Calculated properties

ScAl7N8 (Cm), Pt on Al's site, an ordered alloy, on the 2a site with 4 N neighbours at a mean 1.91 Å / r2SCAN with HSE06 band edges (remark: spin-orbit coupling matters here, and is left out; less sure for a partly filled d or f shell; the host's gap may be too narrow) / (1+/2+) level relative to the valence band maximum: 1.07 eV / (1+/2+) level's depth below the conduction band minimum: 4.27 eV / (0/1+) level relative to the valence band maximum: 1.92 eV / (0/1+) level's depth below the conduction band minimum: 3.43 eV / (1-/0) level relative to the valence band maximum: 2.84 eV / (1-/0) level's depth below the conduction band minimum: 2.50 eV